1. hydroxylated wz-ZnO(0001) (5.6 μ-OH nm⁻²), surface Zn atom (bonded to 4 O; 1.3 Å below the adsorbate-free surface's top heavy atom; one of 2 alike) beside reacted HCl (split into Cl (on Zn) and H (on O)), coverage 0.92 per nm²: HSE06 ΔSCF on r²SCAN+rVV10 geometries (remark: its lab check passed, but had no case like this; the slab has an unscreened polarization field; the slab's own field lowers the top's lines by roughly 0.2 eV against the substrate's; other products may be lower) core-level Zn 2p3/2 binding-energy shift (relative to the substrate's own line) 0.58 eV
2. (100)-oriented Si0.5Ge0.5 with a bare surface (tilted dimers, p(2×2) superstructure), Zn atom (bonded to 2 C, and to Ge of the surface) of intact adsorbed ZnEt2, coverage 0.82 per nm²: r²SCAN ΔSCF on r²SCAN+rVV10 geometries (remark: not checked against measurements; one random arrangement of the alloy; at best metastable, as a reacted form is lower) core-level Zn 2p3/2 binding-energy shift (relative to Zn bonded to 2 C in gaseous ZnEt2) -2.13 eV, initial-state part of the Zn 2p3/2 shift (relative to Zn bonded to 2 C in gaseous ZnEt2) 0.06 eV, final-state (screening) part of the Zn 2p3/2 shift (relative to Zn bonded to 2 C in gaseous ZnEt2) -2.19 eV